DFT results

Crystal, Space group, System, Functional, Remark, Surface energy [J/m²]
Nb4SiS4, I4/mcm, (110) surface, r2SCAN, -, 0.01
monoclinic TaMg2La2Sr2SbO12, P21, (10-1) slab, r2SCAN, -, 1.49
VIrSi, F-43m, (331) surface, r2SCAN, may be polar, 2.50
hexagonal ordered Zr2W1.5Mo1.5Si, P-6m2, (10-13) slab, r2SCAN, -, 2.55
Nb3WC4, Pm-3m, (310) surface, r2SCAN+rVV10, -, 2.26
tetragonal ordered ZnSn0.5Ge0.5As2, I-4, (101) slab, r2SCAN, -, 0.69
orthorhombic Al2GaTe3, Cmc21, (001) slab, r2SCAN+D4, -, 0.10
LiRh4InGa4, P4/m, (210) surface, r2SCAN+rVV10, -, 1.35
hexagonal Ni3YB2, P6/mmm, "(11-21) slab, non-spin-polarized", r2SCAN, -, 1.72
hexagonal CaSe, P63/mmc, (11-28) slab, r2SCAN, -, 0.63
cubic sodium tungsten bronze (WNaO3), -, (100) slab, r2SCAN, -, 1.21
AlBN2, Pna21, (110) surface, r2SCAN, -, 1.63